First-principles data

- α-cristobalite SiO2(101) with 4.9 single silanols per nm², reaction O-Hf(C5H5)(NMe2)2* + H2S → O-Hf(C5H5)(NMe2)(SH)* + HNMe2 (co-reactant's ligand exchange; following O-H* + HfCp(NMe2)3 → O-Hf(C5H5)(NMe2)2* + HNMe2; the grafted Hf is bonded to one O of the surface), 1.63 nm² cell: transition-state theory on r2SCAN+rVV10 (remark: this method missed its lab check on barriers; a lower path may exist) log10 of the rate of crossing the barrier in s⁻¹ (from the gas at 1 Torr, per free site, 100 °C) -0.1, log10 of the rate of crossing the barrier in s⁻¹ (from the gas at 1 Torr, per free site, 200 °C) 0.5, log10 of the rate of crossing the barrier in s⁻¹ (from the gas at 1 Torr, per free site, 300 °C) 1.0, log10 of the rate of crossing the barrier in s⁻¹ (from the gas at 1 Torr, per free site, 400 °C) 1.3, log10 of the rate constant of crossing the barrier in s⁻¹ (from the adsorbed state, 100 °C) 4.9, log10 of the rate constant of crossing the barrier in s⁻¹ (from the adsorbed state, 200 °C) 6.6
- gaseous HfCl2Br2⁺, doublet, cation of: dibromodichlorohafnium: ωB97X-D3(BJ) Hf-Cl distance (center to ligand) 2.269 Å, Hf-Br distance (center to ligand) 2.529 Å, Br-Hf-Br angle 71 degrees, Br-Hf-Cl angle 116 degrees, Cl-Hf-Cl angle 116 degrees
- reaction SbFCl2(g) + e⁻ → SbCl2⁺(g) + F(g) + 2e⁻: PBE0-D3(BJ)//ωB97X-D3(BJ) (remark: not checked against measurements) thermochemical threshold energy at 0 K 12.81 eV
- GeH2(SiH3)-SiH3 + CH3C(O)OOH reaction in water (Ge-Si bond oxidation, cluster model of SiGe), 3 further explicit waters, etchant at 1 mol/L, one-step oxidation: ωB97M-V/C-PCM//B3LYP-D4 (remark: this method missed its lab check) Gibbs energy of the reactant complex relative to the separated reactants (25 °C) 35.8 kJ/mol, Gibbs energy of the transition state relative to the separated reactants (Ge-O forms, Si-O forms, Ge-Si breaks, O-O breaks and 2 H transfers, 25 °C) 125.3 kJ/mol, Gibbs energy of the product complex relative to the separated reactants (25 °C) -389.5 kJ/mol
- one antimony atom replacing silicon 4.2 Å into CsCl-type RuSi from the (110) facet terminated by ruthenium and silicon: RPBE on rescaled rev-vdW-DF2 geometries (remark: the same calculation in rev-vdW-DF2 missed its lab check on pure metals) substitution energy (Sb taken from gaseous SbH3 minus 3/2 H2, Si returned to solid Si) 1.53 eV
- interstitial H near the interface of SiO2 on Si0.75Ge0.25(110) strained to Si, 5.2 Å into the amorphous SiO2 from interface 2, bonded to 1 O at charge +1, bonded to 1 Si at charge -1: r²SCAN (remark: one site in one model; a metastable level in HSE06; the same calculation in HSE06 missed its lab check) transition level above valence band of Si0.75Ge0.25 (0/-1) 0.12 eV
- the aqueous cleavage of the Si-Si bond of SiF2-Si on an edge of a ten-atom cage cut from silicon and capped with H, as on a (100) face (a cluster model of silicon) by HF2⁻, 3 further explicit waters, etchant at 1 mol/L, associative path: r2SCAN-D4/SMD//B3LYP-D4 (remark: this method missed its lab check; the change with temperature is unreliable; rough, as its top isn't a saddle) log10 of the Eyring rate per bond in s⁻¹ (80 °C, 1 mol/L of etchant) 5.4
- Si36N22C28H54 model of a-SiCN:H at 39 at% H, reaction Si-CH3 + HBr → Si-Br + CH4 of one molecule with one Si-CH3 bond, at one 1.86 Å bond picked as typical, with the attacked Si bonded to 2 N and 2 C, and the leaving C to 3 H and 1 Si at angles of 110°, 110° and 113° to the bond: rev-vdW-DF2 on r2SCAN+rVV10 geometries (remark: the same calculation in r2SCAN+rVV10 missed its lab check on reaction energies; the glass is a bond-switching model) reaction energy (from the free gas and the empty glass, with the by-product removed to the gas, negative if favourable) -1.21 eV
- low-density amorphous InGaZnO4 (5.53 g/cm³), In atom (with a share of the trapped electrons; neighbours O at 2.12, 2.26, 2.29 and 2.48 Å; nearest metal In at 2.89 Å; 1.85 Å from the defect) at an O vacancy (charge 0; the missing O was bonded to 2 In and 1 Ga; nearest metals In at 1.9 Å, In at 2.0 Å, Ga at 2.9 Å, Zn at 3.9 Å and Zn at 4.0 Å): LAK ΔSCF on r2SCAN geometries (remark: not checked against measurements; a learned potential made the glass) core-level In 3d binding-energy shift (relative to its element's mean in the defect-free film) -0.05 eV
- gas-phase reaction InH2(OiPr) → InH2 + OiPr: a collision-limit estimate on ωB97M(2)//PBE0-D3(BJ) (remark: not checked against measurements) log10 of an upper bound on the high-pressure rate constant in s⁻¹ (200 °C) -19.5, log10 of an upper bound on the high-pressure rate constant in s⁻¹ (300 °C) -12.9, log10 of an upper bound on the high-pressure rate constant in s⁻¹ (400 °C) -8.3
- ZrCp(NMe2)3 adsorbed on bare MgO(100), coverage 0.71 per nm², intact: r2SCAN+rVV10 (remark: a bond of the surface opens) net Bader charge on the adsorbate -0.26 e, vacuum level shift on adsorption 0.04 eV
- IrSi (Pnma), vacancy-mediated Ir self-diffusion jump, 3.04 Å jump with fractional vector 0, -0.5, -0.41: GGA-PBEsol (remark: not checked against measurements; the crystal distorts easily, so it may depend on the cell; may depend on the cell's size) energy barrier 2.28 eV